Simulation summary

| formula | system | functional | remark | sublimation enthalpy at 298 K [kJ/mol] |
|---|---|---|---|---|
| solid C10H24Cl2GeN6 (SMILES CN(C)C(=[N][Ge]([Cl])([Cl])[N]=C(N(C)C)N(C)C)N(C)C) | molecular crystal, space group P21/c, 4 formula units per primitive cell | PBE0-D4//rev-vdW-DF2 | the same calculation in rev-vdW-DF2 missed its lab check on differences between like compounds | 118.9 |
| sublimation Sn3(Me)6S3(s) → Sn3(Me)6S3(g) | 8 formula units per primitive cell of the P21/c molecular crystal | r2SCAN+rVV10//rev-vdW-DF2 | the same calculation in rev-vdW-DF2 missed its lab check on differences between like compounds | 114.4 |